Simulation summary

crystal & symmetry & case & functional & remark & DOS within ~0.4 eV of EF [states/eV per atom] \\
\hline
Al7Co2Nb2Ta & Cm & - & WC & doubtful: the average over energy may be far from the value at the Fermi level itself, and can even change the other way & 0.662 \\
YTaN2 & P3m1 & P3m1 order with 38% unlike pairs & SCAN+rVV10 & - & 0.163 \\
NbSn2Te8W & Pmm2 & - & r2SCAN+rVV10 & - & 0.573 \\
MoReS4 & P2_1/m & - & r2SCAN+D3(BJ) & - & 0.270 \\
Al8Ni3Rh3Ru2 & P4/mmm & - & DFT (PBEsol) & - & 0.348 \\
NbS4Se4W3 & Imm2 & - & r2SCAN+rVV10+SOC & - & 0.290 \\
Hf4ZrSTe9 & Cm & - & rVV10 & - & 0.280 \\
V2SSe3 & Pmn21 & - & rev-vdW-DF2 & doubtful: the average over energy may be far from the value at the Fermi level itself, and can even change the other way & 0.632 \\